Simulation summary

When monoclinic Ge<sub>2</sub>BiSb<sub>3</sub>Te<sub>8</sub> (Cm) ([010] axis strained uniaxially by -1.5%) is calculated with r²SCAN, the energy relative to the unstrained cell is 0.137 meV/atom.

When tetragonal CuFe<sub>2</sub>Co<sub>2</sub>Ni<sub>7</sub> (P-4m2) is calculated with LDA, the magnetic moment is 1.0 μB/atom.

In the lab, Fe (Fm-3m) shows a C11 of 154 GPa (fcc, 1428 K), a C12 of 122 GPa (fcc, 1428 K) and a C44 of 77 GPa (fcc, 1428 K). We ran r²SCAN on fcc Fe (remark: not the ground state; doubtful) and found that its elastic constant C11 is 93.99 GPa, its elastic constant C12 is 189.4 GPa and its elastic constant C44 is 69.08 GPa.

We ran PBEsol on cubic PdCuPtSn (F-43m) (with the lattice vectors of AgCuPtSn) and found that its density of states within about 0.2 eV of the Fermi level is 0.440 states/eV per atom and its mean Fermi velocity is 8.081 10⁵ m/s.

We ran GFN1-xTB (tight binding) on WMoS2Se2 (P3m1) (-3% biaxial strain in the (0001) plane) (remark: doubtful: it relaxed to a cell whose proportions differ from the given one's by over 8%) and found that its volume is 17 Å³/atom.

When orthorhombic Pb<sub>3</sub>Zr<sub>2</sub>TiO<sub>9</sub> (Amm2) (biaxially strained by -1.5% in the (100) plane) is calculated with r2SCAN0 (remark: doubtful: the step to a band edge, which was taken from another method's bands, may not hold here), the calculated band gap is 5.0 eV.

We ran PBE on La3FeAl2O9 (P4/mmm) (-1.5% uniaxial strain along [001]) and found that its lattice constant a is 3.831 Å, its lattice constant c is 11.35 Å, its density is 6.683 g/cm³, its mean distance to the nearest neighbour is 2.055 Å, its shortest distance from O to its first shell of neighbours is 1.867 Å and its longest distance from O to its first shell of neighbours is 1.934 Å.

When hexagonal In<sub>3</sub>NTe<sub>3</sub> (P-62m) is calculated with PBE, the density of states within about 0.2 eV of the Fermi level is 0.595 states/eV per atom.

Experimentally, unstrained Cu2O (Pn-3m) has a hole mass of 0.58 m_e (cyclotron resonance). We ran r²SCAN on cuprite Cu<sub>2</sub>O (biaxially strained by +1.2% in the (001) plane) and found that its hole mass (harmonic mean over directions) is 0.483 m_e, its energy relative to the unstrained cell is 0.719 meV/atom and its mean in-plane stress, positive in tension is 0.625 GPa.

We ran Stillinger-Weber (force field) on HgZnSSe (R3m) (+1% biaxial strain in the (0001) plane) and found that its volume is 24 Å³/atom.

When orthorhombic Ag<sub>3</sub>Cu<sub>3</sub>SnSb (Pmm2) (biaxially strained by +2% in the (001) plane) is calculated with PBEsol, the density of states within about 0.2 eV of the Fermi level is 0.234 states/eV per atom, the energy relative to the unstrained cell is 4.797 meV/atom and the mean in-plane stress, positive in tension is 2.285 GPa.

We ran PBEsol on B2 BaS and found that its energy relative to the rocksalt structure is 165.2 meV/atom.

When orthorhombic Al<sub>3</sub>AsSb<sub>2</sub> (Imm2) (with the lattice vectors of Ga<sub>3</sub>AsSb<sub>2</sub>) is calculated with PBE, the lowest optical phonon at the zone centre (negative if imaginary) is 66.05 cm⁻¹.

When orthorhombic YSc<sub>3</sub>InN<sub>5</sub> (Imm2) (at 15 GPa) is calculated with r²SCAN, the lattice constant a is 3.202 Å, the lattice constant b is 4.548 Å, the lattice constant c is 15.91 Å, the density is 5.859 g/cm³, the mean distance to the nearest neighbour is 2.222 Å and the shortest distance from N to its first shell of neighbours is 2.170 Å.

We ran PET-OMat-S (machine-learned potential) on trigonal Co<sub>6</sub>Ag (P-3m1) and found that its shear modulus (Hill average) is 68.11 GPa, its Young's modulus (Hill average) is 179.8 GPa, its elastic constant C11 is 289.0 GPa, its elastic constant C12 is 138.1 GPa, its elastic constant C13 is 90.95 GPa and its elastic constant C33 is 283.6 GPa.

When Mo3ReS8 (P-6m2) is calculated with GFN1-xTB (tight binding) (remark: doubtful: it relaxed to a cell whose proportions differ from the given one's by over 8%), the density of states within about 0.4 eV of the Fermi level is 0.198 states/eV per atom, the shear modulus (Hill average) is 18.80 GPa, the Young's modulus (Hill average) is 50.49 GPa, the elastic constant C11 is 134.6 GPa, the elastic constant C12 is 60.76 GPa and the elastic constant C13 is 11.86 GPa.

When a freestanding sheet of Tl<sub>2</sub>O (in-plane ε<sub>xx</sub> = ε<sub>yy</sub> = +3%) is calculated with PBEsol+SOC, the calculated smallest direct gap is 0.968 eV.

When hexagonal MoB<sub>2</sub> (P6<sub>3</sub>/mmc) (+2.25% [1-100] uniaxial strain, lateral dimensions fixed) is calculated with PBEsol, the density of states within about 0.4 eV of the Fermi level is 0.283 states/eV per atom, the energy relative to the unstrained cell is 7.800 meV/atom and the uniaxial stress, positive in tension is 12.59 GPa.

When orthorhombic CoNi<sub>2</sub>Si<sub>6</sub> (Immm) is calculated with r2SCAN+rVV10, the density of states at the Fermi level is 0.130 states/eV per atom.

Experimentally, unstrained MnGeN2 (Pna21) has an ordered moment of 3.5 μB (for Mn, 298 K). We ran LDA on trigonal MnGeN<sub>2</sub> (P3m1) (biaxially strained by +1% in the (0001) plane) (remark: not the ground state) and found that its density of states within about 0.2 eV of the Fermi level is 0.531 states/eV per atom, its mean Fermi velocity is 2.354 10⁵ m/s, its spin polarisation near the Fermi level is -49.89 % and its largest spin moment on one atom is 2.096 μB.

We ran PBEsol on CdBe2Te3 (C222) and found that its volume is 23 Å³/atom.

We ran MACE-MPA-0 (machine-learned potential) on Ge2Pb3C3Sn2 (P3m1) and found that its volume is 22 Å³/atom.

We ran r²SCAN on orthorhombic Sr<sub>2</sub>GaMnO<sub>5</sub>F (Pmmm) (remark: not the ground state; doubtful: it includes the strain energy of another functional's geometry) and found that its formation energy is -2.7 eV/atom.

We ran PBEsol on VWO5 (I4mm) and found that its lowest optical phonon at the zone centre (negative if imaginary) is -80.17 cm⁻¹.

When rhombohedral Li<sub>2</sub>TaNbO<sub>6</sub> (R3) is calculated with WC, the calculated smallest direct gap is 3.583 eV.

We ran PET-OMAD-S (machine-learned potential) on orthorhombic BiGaPSb (Pmm2) and found that its shear modulus (Hill average) is 14.00 GPa, its Young's modulus (Hill average) is 37.76 GPa, its Poisson's ratio (Hill average) is 0.349, its longitudinal speed of sound in a polycrystal is 3.011 km/s, its transverse speed of sound in a polycrystal is 1.452 km/s and its elastic Debye temperature is 162.0 K.

When monoclinic Sn<sub>5</sub>Ge<sub>3</sub>O<sub>8</sub> (Cm) is calculated with rVV10, the volume is 17 Å³/atom.

We ran LDA on tetragonal GeHf<sub>5</sub>N<sub>8</sub> (I-4) and found that its hole mass (harmonic mean over directions) is 2.217 m_e.

When BaSrHfNbO6 (I-4m2) is calculated with AM05, the density of states within about 0.4 eV of the Fermi level is 0.225 states/eV per atom.

When monoclinic Ga<sub>6</sub>Al<sub>2</sub>NP<sub>7</sub> (Pm) (biaxially strained by -1.6% in the (100) plane) is calculated with MACE-MPA-0+D3(BJ) (machine-learned potential), the volume is 19 Å³/atom.

We ran PBEsol on trigonal MgCu<sub>3</sub>S<sub>2</sub>Se<sub>2</sub> (P3m1) (remark: without LO-TO splitting) and found that its highest zone-center phonon is 362 cm-1.

When monoclinic In<sub>5</sub>AlN<sub>6</sub> (Cm) ([100] axis strained uniaxially by +0.75%) is calculated with PBEsol, the lattice constant a is 12.84 Å, the lattice constant b is 3.449 Å, the lattice constant c is 8.193 Å, the density is 6.490 g/cm³, the mean distance to the nearest neighbour is 2.065 Å and the shortest distance from N to its first shell of neighbours is 1.898 Å.